Calculated properties

B solute at the bcc W Σ3 (110) twist boundary (1.17 solute atoms per nm²) was studied in PBEsol (remark: the same calculation in r2SCAN missed its lab check), where its solute segregation energy from its most stable site in bulk W to the most favourable segregation site (negative for exothermic segregation) equals -1.58 eV.